First-principles data

According to r2SCAN, orthorhombic MoCoGe (Pnma, no. 62) (at p = 6 GPa) has a maximum first-shell Mo–neighbour separation r_max of 2.834 Å and a volume change of -2.416 %.
According to r2SCAN, orthorhombic Nb3Mo13 (Amm2, no. 38) has a maximum first-shell Mo–neighbour separation r_max of 2.772 Å.
At the r2SCAN level, wolframite-type MnMoO4 (P2/c, no. 13) (biaxially strained by -1.5% in the (001) plane) shows a maximum first-shell Mo–neighbour separation r_max of 2.156 Å and a strain along the (001) plane normal of 1.159 %.
At the r2SCAN level, monoclinic Nb2MoAl12 (Cm, no. 8) (ε_[010] = +1%, uniaxial) shows a maximum first-shell Mo–neighbour separation r_max of 2.834 Å and an avg. transverse strain εT of -0.213 %.